Computed values

[r2SCAN, harmonic] TaAc₂LiO₆ (#148): lowest optical phonon at Γ (negative if imaginary) by r2SCAN = -47 cm⁻¹, highest phonon at Γ without the LO shift by r2SCAN = 754 cm⁻¹, lowest phonon among the waves that double the cell (negative if imaginary) by r2SCAN = 18 cm⁻¹, most imaginary phonon (negative, or 0 if there is none) by r2SCAN = -47 cm⁻¹, top of the phonon spectrum by r2SCAN = 754 cm⁻¹
[r2SCAN, harmonic] TlRbI₂ (#141), element: Tl: lowest optical phonon at Γ (negative if imaginary) by r2SCAN = 19 cm⁻¹, highest phonon at Γ without the LO shift by r2SCAN = 92 cm⁻¹, lowest phonon among the waves that double the cell (negative if imaginary) by r2SCAN = 14 cm⁻¹, most imaginary phonon (negative, or 0 if there is none) by r2SCAN = 0 cm⁻¹, top of the phonon spectrum by r2SCAN = 103 cm⁻¹, mean phonon frequency by r2SCAN = 51 cm⁻¹
[r2SCAN, harmonic] KAgS (P63/mmc), element: K: lowest optical phonon at Γ (negative if imaginary) by r2SCAN = 53 cm⁻¹, highest phonon at Γ without the LO shift by r2SCAN = 204 cm⁻¹, lowest phonon among the waves that double the cell (negative if imaginary) by r2SCAN = 35 cm⁻¹, most imaginary phonon (negative, or 0 if there is none) by r2SCAN = 0 cm⁻¹, top of the phonon spectrum by r2SCAN = 287 cm⁻¹, mean phonon frequency by r2SCAN = 132 cm⁻¹
[r2SCAN, harmonic] Dion–Jacobson layered perovskite Nb₃Ba₂CsO₁₀: lowest optical phonon at Γ (negative if imaginary) by r2SCAN = 44 cm⁻¹, highest phonon at Γ without the LO shift by r2SCAN = 951 cm⁻¹, lowest phonon among the waves that double the cell (negative if imaginary) by r2SCAN = -60 cm⁻¹, most imaginary phonon (negative, or 0 if there is none) by r2SCAN = -60 cm⁻¹, top of the phonon spectrum by r2SCAN = 951 cm⁻¹
[r2SCAN, harmonic] CaGeSe2 (R-3m): lowest optical phonon at Γ (negative if imaginary) by r2SCAN = 1 cm⁻¹, highest phonon at Γ without the LO shift by r2SCAN = 220 cm⁻¹, lowest phonon among the waves that double the cell (negative if imaginary) by r2SCAN = -23 cm⁻¹, most imaginary phonon (negative, or 0 if there is none) by r2SCAN = -39 cm⁻¹, top of the phonon spectrum by r2SCAN = 256 cm⁻¹
[r2SCAN, harmonic] Ho₂Ba₃O₆ (#167): lowest optical phonon at Γ (negative if imaginary) by r2SCAN = 67 cm⁻¹, highest phonon at Γ without the LO shift by r2SCAN = 574 cm⁻¹, lowest phonon among the waves that double the cell (negative if imaginary) by r2SCAN = 47 cm⁻¹, most imaginary phonon (negative, or 0 if there is none) by r2SCAN = 0 cm⁻¹, top of the phonon spectrum by r2SCAN = 587 cm⁻¹, mean phonon frequency by r2SCAN = 231 cm⁻¹
[r2SCAN+rVV10, harmonic] Fr₂TeAt₆ (#225): lowest optical phonon at Γ (negative if imaginary) by r2SCAN = 16 cm⁻¹, highest phonon at Γ without the LO shift by r2SCAN = 142 cm⁻¹, lowest phonon among the waves that double the cell (negative if imaginary) by r2SCAN = 16 cm⁻¹, most imaginary phonon (negative, or 0 if there is none) by r2SCAN = 0 cm⁻¹, top of the phonon spectrum by r2SCAN = 156 cm⁻¹, mean phonon frequency by r2SCAN = 52 cm⁻¹
[r2SCAN, harmonic] KBiF6 (R-3): lowest optical phonon at Γ (negative if imaginary) by r2SCAN = 89 cm⁻¹, highest phonon at Γ without the LO shift by r2SCAN = 554 cm⁻¹, lowest phonon among the waves that double the cell (negative if imaginary) by r2SCAN = 35 cm⁻¹, most imaginary phonon (negative, or 0 if there is none) by r2SCAN = 0 cm⁻¹, top of the phonon spectrum by r2SCAN = 585 cm⁻¹, mean phonon frequency by r2SCAN = 240 cm⁻¹
[r2SCAN, harmonic] AgInS2 (R-3m), element: Ag: lowest optical phonon at Γ (negative if imaginary) by r2SCAN = 61 cm⁻¹, highest phonon at Γ without the LO shift by r2SCAN = 279 cm⁻¹, lowest phonon among the waves that double the cell (negative if imaginary) by r2SCAN = 29 cm⁻¹, most imaginary phonon (negative, or 0 if there is none) by r2SCAN = 0 cm⁻¹, top of the phonon spectrum by r2SCAN = 295 cm⁻¹, mean phonon frequency by r2SCAN = 148 cm⁻¹
[r2SCAN, harmonic] LuKP₂S₆ (#149): lowest optical phonon at Γ (negative if imaginary) by r2SCAN = 52 cm⁻¹, highest phonon at Γ without the LO shift by r2SCAN = 571 cm⁻¹, lowest phonon among the waves that double the cell (negative if imaginary) by r2SCAN = 24 cm⁻¹, most imaginary phonon (negative, or 0 if there is none) by r2SCAN = 0 cm⁻¹, top of the phonon spectrum by r2SCAN = 610 cm⁻¹, mean phonon frequency by r2SCAN = 244 cm⁻¹
[r2SCAN+rVV10, harmonic] WMg₂Te₂Cl₄ (#160): lowest optical phonon at Γ (negative if imaginary) by r2SCAN = 19 cm⁻¹, highest phonon at Γ without the LO shift by r2SCAN = 411 cm⁻¹, lowest phonon among the waves that double the cell (negative if imaginary) by r2SCAN = 8 cm⁻¹, most imaginary phonon (negative, or 0 if there is none) by r2SCAN = 0 cm⁻¹, top of the phonon spectrum by r2SCAN = 411 cm⁻¹, mean phonon frequency by r2SCAN = 187 cm⁻¹
[r2SCAN, harmonic] GaTiCo₂ (#225): lowest optical phonon at Γ (negative if imaginary) by r2SCAN = 227 cm⁻¹, highest phonon at Γ without the LO shift by r2SCAN = 290 cm⁻¹, lowest phonon among the waves that double the cell (negative if imaginary) by r2SCAN = 140 cm⁻¹, most imaginary phonon (negative, or 0 if there is none) by r2SCAN = 0 cm⁻¹, top of the phonon spectrum by r2SCAN = 328 cm⁻¹, mean phonon frequency by r2SCAN = 218 cm⁻¹
[r2SCAN, harmonic] B2 GaRh (#221): lowest optical phonon at Γ (negative if imaginary) by r2SCAN = 190 cm⁻¹, highest phonon at Γ without the LO shift by r2SCAN = 190 cm⁻¹, lowest phonon among the waves that double the cell (negative if imaginary) by r2SCAN = 99 cm⁻¹, most imaginary phonon (negative, or 0 if there is none) by r2SCAN = 0 cm⁻¹, top of the phonon spectrum by r2SCAN = 242 cm⁻¹, mean phonon frequency by r2SCAN = 161 cm⁻¹
[r2SCAN, harmonic] RbBF4 (R3m): lowest optical phonon at Γ (negative if imaginary) by r2SCAN = 59 cm⁻¹, highest phonon at Γ without the LO shift by r2SCAN = 1063 cm⁻¹, lowest phonon among the waves that double the cell (negative if imaginary) by r2SCAN = 8 cm⁻¹, most imaginary phonon (negative, or 0 if there is none) by r2SCAN = 0 cm⁻¹, top of the phonon spectrum by r2SCAN = 1148 cm⁻¹, mean phonon frequency by r2SCAN = 384 cm⁻¹
[r2SCAN+rVV10, harmonic] KOH·2H2O (I4mm): lowest optical phonon at Γ (negative if imaginary) by r2SCAN = 73 cm⁻¹, highest phonon at Γ without the LO shift by r2SCAN = 3797 cm⁻¹, lowest phonon among the waves that double the cell (negative if imaginary) by r2SCAN = 32 cm⁻¹, most imaginary phonon (negative, or 0 if there is none) by r2SCAN = 0 cm⁻¹, top of the phonon spectrum by r2SCAN = 3800 cm⁻¹, mean phonon frequency by r2SCAN = 1050 cm⁻¹
[r2SCAN+rVV10, harmonic] NbBS (#164): lowest optical phonon at Γ (negative if imaginary) by r2SCAN = 136 cm⁻¹, highest phonon at Γ without the LO shift by r2SCAN = 699 cm⁻¹, lowest phonon among the waves that double the cell (negative if imaginary) by r2SCAN = 20 cm⁻¹, most imaginary phonon (negative, or 0 if there is none) by r2SCAN = 0 cm⁻¹, top of the phonon spectrum by r2SCAN = 714 cm⁻¹, mean phonon frequency by r2SCAN = 375 cm⁻¹
[r2SCAN, harmonic] K₃Bi₂P₃O₁₂ (#147), element: Bi: lowest optical phonon at Γ (negative if imaginary) by r2SCAN = 18 cm⁻¹, highest phonon at Γ without the LO shift by r2SCAN = 1161 cm⁻¹, lowest phonon among the waves that double the cell (negative if imaginary) by r2SCAN = -23 cm⁻¹, most imaginary phonon (negative, or 0 if there is none) by r2SCAN = -23 cm⁻¹, top of the phonon spectrum by r2SCAN = 1171 cm⁻¹
[r2SCAN, harmonic] Sc₂Mg₃Si₃O₁₂ (#62): lowest optical phonon at Γ (negative if imaginary) by r2SCAN = 74 cm⁻¹, highest phonon at Γ without the LO shift by r2SCAN = 1039 cm⁻¹, lowest phonon among the waves that double the cell (negative if imaginary) by r2SCAN = 41 cm⁻¹, most imaginary phonon (negative, or 0 if there is none) by r2SCAN = 0 cm⁻¹, top of the phonon spectrum by r2SCAN = 1081 cm⁻¹, mean phonon frequency by r2SCAN = 464 cm⁻¹
[r2SCAN, harmonic] AlVOs₂ (#225): lowest optical phonon at Γ (negative if imaginary) by r2SCAN = 200 cm⁻¹, highest phonon at Γ without the LO shift by r2SCAN = 356 cm⁻¹, lowest phonon among the waves that double the cell (negative if imaginary) by r2SCAN = 123 cm⁻¹, most imaginary phonon (negative, or 0 if there is none) by r2SCAN = 0 cm⁻¹, top of the phonon spectrum by r2SCAN = 415 cm⁻¹, mean phonon frequency by r2SCAN = 225 cm⁻¹
[r2SCAN, harmonic] LiTlMgTe2 (P42/mmc), element: Tl: lowest optical phonon at Γ (negative if imaginary) by r2SCAN = -18 cm⁻¹, highest phonon at Γ without the LO shift by r2SCAN = 329 cm⁻¹, lowest phonon among the waves that double the cell (negative if imaginary) by r2SCAN = -18 cm⁻¹, most imaginary phonon (negative, or 0 if there is none) by r2SCAN = -18 cm⁻¹, top of the phonon spectrum by r2SCAN = 364 cm⁻¹
[r2SCAN, harmonic] BeB₂O₄ (#9): lowest optical phonon at Γ (negative if imaginary) by r2SCAN = 229 cm⁻¹, highest phonon at Γ without the LO shift by r2SCAN = 1235 cm⁻¹, lowest phonon among the waves that double the cell (negative if imaginary) by r2SCAN = 167 cm⁻¹, most imaginary phonon (negative, or 0 if there is none) by r2SCAN = 0 cm⁻¹, top of the phonon spectrum by r2SCAN = 1314 cm⁻¹, mean phonon frequency by r2SCAN = 703 cm⁻¹
[r2SCAN, harmonic] Al₂KH₇ (#2): lowest optical phonon at Γ (negative if imaginary) by r2SCAN = 84 cm⁻¹, highest phonon at Γ without the LO shift by r2SCAN = 1867 cm⁻¹, lowest phonon among the waves that double the cell (negative if imaginary) by r2SCAN = -29 cm⁻¹, most imaginary phonon (negative, or 0 if there is none) by r2SCAN = -46 cm⁻¹, top of the phonon spectrum by r2SCAN = 1920 cm⁻¹
[r2SCAN+rVV10, harmonic] Rb2BaSnTe4 (I-42m): lowest optical phonon at Γ (negative if imaginary) by r2SCAN = 41 cm⁻¹, highest phonon at Γ without the LO shift by r2SCAN = 173 cm⁻¹, lowest phonon among the waves that double the cell (negative if imaginary) by r2SCAN = -23 cm⁻¹, most imaginary phonon (negative, or 0 if there is none) by r2SCAN = -23 cm⁻¹, top of the phonon spectrum by r2SCAN = 181 cm⁻¹
[r2SCAN+rVV10, harmonic] Cs6AuSbTe (Imm2): lowest optical phonon at Γ (negative if imaginary) by r2SCAN = 26 cm⁻¹, highest phonon at Γ without the LO shift by r2SCAN = 88 cm⁻¹, lowest phonon among the waves that double the cell (negative if imaginary) by r2SCAN = 13 cm⁻¹, most imaginary phonon (negative, or 0 if there is none) by r2SCAN = 0 cm⁻¹, top of the phonon spectrum by r2SCAN = 99 cm⁻¹, mean phonon frequency by r2SCAN = 51 cm⁻¹
[r2SCAN+rVV10, harmonic] PtPdI₄ (#148): lowest optical phonon at Γ (negative if imaginary) by r2SCAN = 28 cm⁻¹, highest phonon at Γ without the LO shift by r2SCAN = 201 cm⁻¹, lowest phonon among the waves that double the cell (negative if imaginary) by r2SCAN = 17 cm⁻¹, most imaginary phonon (negative, or 0 if there is none) by r2SCAN = 0 cm⁻¹, top of the phonon spectrum by r2SCAN = 201 cm⁻¹, mean phonon frequency by r2SCAN = 105 cm⁻¹
[r2SCAN, harmonic] NpRbCs₂O₅ (#123): lowest optical phonon at Γ (negative if imaginary) by r2SCAN = 19 cm⁻¹, highest phonon at Γ without the LO shift by r2SCAN = 705 cm⁻¹, lowest phonon among the waves that double the cell (negative if imaginary) by r2SCAN = 20 cm⁻¹, most imaginary phonon (negative, or 0 if there is none) by r2SCAN = 0 cm⁻¹, top of the phonon spectrum by r2SCAN = 737 cm⁻¹, mean phonon frequency by r2SCAN = 225 cm⁻¹
[r2SCAN, harmonic] Nb₂KRbO₆ (#8): lowest optical phonon at Γ (negative if imaginary) by r2SCAN = 127 cm⁻¹, highest phonon at Γ without the LO shift by r2SCAN = 872 cm⁻¹, lowest phonon among the waves that double the cell (negative if imaginary) by r2SCAN = 80 cm⁻¹, most imaginary phonon (negative, or 0 if there is none) by r2SCAN = 0 cm⁻¹, top of the phonon spectrum by r2SCAN = 883 cm⁻¹, mean phonon frequency by r2SCAN = 328 cm⁻¹
[r2SCAN, harmonic] KAgZnF4 (I4mm): lowest optical phonon at Γ (negative if imaginary) by r2SCAN = -21 cm⁻¹, highest phonon at Γ without the LO shift by r2SCAN = 469 cm⁻¹, lowest phonon among the waves that double the cell (negative if imaginary) by r2SCAN = -74 cm⁻¹, most imaginary phonon (negative, or 0 if there is none) by r2SCAN = -74 cm⁻¹, top of the phonon spectrum by r2SCAN = 539 cm⁻¹
[r2SCAN, harmonic] NaGeAsO5 (C2/c): lowest optical phonon at Γ (negative if imaginary) by r2SCAN = 96 cm⁻¹, highest phonon at Γ without the LO shift by r2SCAN = 891 cm⁻¹, lowest phonon among the waves that double the cell (negative if imaginary) by r2SCAN = 69 cm⁻¹, most imaginary phonon (negative, or 0 if there is none) by r2SCAN = 0 cm⁻¹, top of the phonon spectrum by r2SCAN = 899 cm⁻¹, mean phonon frequency by r2SCAN = 410 cm⁻¹
[r2SCAN, harmonic] CuRb₃C₄ (#166): lowest optical phonon at Γ (negative if imaginary) by r2SCAN = 62 cm⁻¹, highest phonon at Γ without the LO shift by r2SCAN = 1919 cm⁻¹, lowest phonon among the waves that double the cell (negative if imaginary) by r2SCAN = 16 cm⁻¹, most imaginary phonon (negative, or 0 if there is none) by r2SCAN = 0 cm⁻¹, top of the phonon spectrum by r2SCAN = 1919 cm⁻¹, mean phonon frequency by r2SCAN = 319 cm⁻¹
[r2SCAN+rVV10, harmonic] Sc₂LuO₃Cl₃ (#59): lowest optical phonon at Γ (negative if imaginary) by r2SCAN = 56 cm⁻¹, highest phonon at Γ without the LO shift by r2SCAN = 677 cm⁻¹, lowest phonon among the waves that double the cell (negative if imaginary) by r2SCAN = 22 cm⁻¹, most imaginary phonon (negative, or 0 if there is none) by r2SCAN = 0 cm⁻¹, top of the phonon spectrum by r2SCAN = 677 cm⁻¹, mean phonon frequency by r2SCAN = 284 cm⁻¹
[r2SCAN, harmonic] RbTeF₅ (#107): lowest optical phonon at Γ (negative if imaginary) by r2SCAN = 14 cm⁻¹, highest phonon at Γ without the LO shift by r2SCAN = 625 cm⁻¹, lowest phonon among the waves that double the cell (negative if imaginary) by r2SCAN = -10 cm⁻¹, top of the phonon spectrum by r2SCAN = 643 cm⁻¹